DFT results

Within HSE06, a neutral scandium-on-barium antisite (ScBa) in BaScP (P4/nmm, tetragonal) (24-atom supercell, referenced to the pure elements) (remark: doubtful: it includes the strain energy of another functional's geometry) is found to have a formation energy of 1.35 eV. A neutral gallium vacancy defect (VGa) in MgZnGa (C2/m, monoclinic) (24-atom supercell, referenced to the pure elements) was studied in LDA (remark: doubtful: it includes the strain energy of another functional's geometry), where its formation energy equals 0.85 eV. A neutral tellurium vacancy defect (VTe) in MgPd7Te2 (I4/mmm, tetragonal) (30-atom supercell, referenced to the pure elements) was studied in TM (remark: doubtful: it includes the strain energy of another functional's geometry), where its formation energy equals 3.19 eV. A neutral silver-on-zinc antisite (AgZn) (14-fold site) in Rh2AgZn3 (Cmmm, orthorhombic) (24-atom supercell, referenced to the pure elements) was studied in r2SCAN+D3(BJ)+SOC, where its formation energy equals 1.35 eV. A neutral O vacancy (site 1 of 4) in UPb2TeO8 (P21/c) (24-atom cell, from the pure elements) was studied in SevenNet-l3i5 (machine-learned potential), where its formation energy equals 2.63 eV. Within PET-OMat-S (machine-learned potential), a neutral molybdenum vacancy defect (VMo) (site 2 of 2) in MoRuRhCo (Pm, monoclinic) (32-atom supercell, referenced to the pure elements) is found to have a formation energy of 2.96 eV. Within r2SCAN+D3(BJ), a neutral nitrogen-on-carbon antisite (NC) (site 2 of 2) in Ti8C4NO3 (R-3m, rhombohedral) (32-atom supercell, referenced to the pure elements) (remark: doubtful: it includes the strain energy of another functional's geometry) is found to have a formation energy of -1.68 eV. Within PBEsol, a neutral indium vacancy defect (VIn) (site 3 of 5) in In5GaP2Sb4 (Cm, monoclinic) (24-atom supercell, referenced to the pure elements) (remark: doubtful: it relaxed to a cell whose proportions differ from the given one's by over 8%) is found to have a formation energy of 2.32 eV.